Computed values

[r2SCAN shifted to the HSE06 gap] SrGa2S4 (Fddd): refractive index at long wavelengths = 2.20, electronic permittivity = 4.84, refractive index at 589 nm = 2.28, birefringence at long wavelengths = 0.130, birefringence at 589 nm = 0.148, Abbe number = 22